ωB97M-V//r²SCAN+rVV10 predicts that aniline adsorbed on amorphous HfO2 with 6.7 × 10¹⁴ F atoms/cm² (1.19 nm² cell) (remark: not checked against measurements; includes a rearrangement of the surface; one patch of a glass that a learned potential made; the slab has a lower form) has a non-dissociative adsorption energy (negative if bound) of -1.56 eV.
rev-vdW-DF2//r²SCAN+rVV10 predicts that tricarbonyl(trimethylenemethane)ruthenium adsorbed on a full inhibitor layer of bis(dimethylamino)dimethylsilane (bound by SiMe2(NMe2)2 + H* → SiC4H12N* + C2H7N; 0.7 per nm²) on methylated amorphous SiO2 (a model of SiOCH), with 2.8 Si-CH3 and 1.4 OH per nm² (1.45 nm² cell) (remark: not checked against measurements; one patch of a glass that a learned potential made; the slab may have a lower form) has a non-dissociative adsorption energy (negative if bound) of -0.53 eV.
rev-vdW-DF2//r²SCAN+rVV10 predicts that (diisopropylamino)silane adsorbed on a full inhibitor layer of (dimethylamino)trimethylsilane (bound by SiMe3(NMe2) → SiC5H14N* + ½ H2; 2.0 per nm²), less one molecule per cell, on pristine W(110) (1.48 nm² cell) (remark: not checked against measurements) has a non-dissociative adsorption energy (negative if bound) of -3.14 eV.
r²SCAN+rVV10 gives tris(tert-butoxy)(hydroxy)silane adsorbed on pristine Ru(0001) (1.01 nm² cell) (remark: crowded by its periodic images) a non-dissociative adsorption energy (negative if bound) of -1.77 eV.
optB88-vdW//r²SCAN+rVV10 gives (cyclopentadienyl)tris(dimethylamido)hafnium adsorbed on a full inhibitor layer of benzotriazole (bound by benzotriazole → C6H4N3* + ½ H2; 4.7 per nm²) on bare Cu(111) (1.48 nm² cell) (remark: not checked against measurements) a non-dissociative adsorption energy (negative if bound) of -0.83 eV.
rev-vdW-DF2//r²SCAN+rVV10 gives MoO2Cl2 adsorbed on a full inhibitor layer of pyridine (bound by pyridine → pyridine*; 0.9 per nm²) on a-Al2O3 (7.2 OH/nm²) (1.11 nm² cell) (remark: not checked against measurements; one patch of a glass that a learned potential made; the slab has a lower form) a non-dissociative adsorption energy (negative if bound) of -1.48 eV.
rev-vdW-DF2//r²SCAN+rVV10 predicts that MoO2Br2 adsorbed on a full inhibitor layer of acetic acid (bound by AcOH + NH2* → C2H3O2* + NH3; 4.3 per nm²) on amorphous Si3N4 with 4.3×10¹⁴ cm⁻² NH2 and 4.3×10¹⁴ cm⁻² NH (1.16 nm² cell) (remark: not checked against measurements; one patch of a glass that a learned potential made; the slab has a lower form) has a non-dissociative adsorption energy (negative if bound) of -0.74 eV.
optB88-vdW//r²SCAN+rVV10 predicts that pentakis(dimethylamido)tantalum adsorbed on pristine Mo(110) (1.12 nm² cell) (remark: not checked against measurements; the adsorbed molecule has a nearly broken bond) has a non-dissociative adsorption energy (negative if bound) of -2.02 eV.
rev-vdW-DF2//r²SCAN+rVV10 predicts that HfCl4 adsorbed on a full inhibitor layer of acetylacetone (enol) (bound by Hacac → C5H7O2* + ½ H2; 3.4 per nm²) on clean TiN(100) (1.78 nm² cell) (remark: not checked against measurements) has a non-dissociative adsorption energy (negative if bound) of -0.33 eV.